Calculated properties

rhombohedral MoK3O3F3 in R3 was studied in r2SCAN, where its electronic dielectric permittivity εel (r2SCAN meta-GGA) equals 2.39.

Within r2SCAN, trigonal Ba2NaN in P-3m1 is found to have a mean atomic volume of 36.5 Å³ per atom.

Within r²SCAN+rVV10, monoclinic GaSr3GeN2 in P21/m is found to have a mass per unit volume of 4.55 g cm⁻³, an energy above the convex hull of competing phases of 66 meV per atom, a cohesive energy (E_coh) of 3.99 eV/atom and a DOS at EF of 0.23 per eV per atom.

Within rev-vdW-DF2, rhombohedral Sb4Te3 in R-3m is found to have a mean atomic volume of 32.3 Å³ per atom.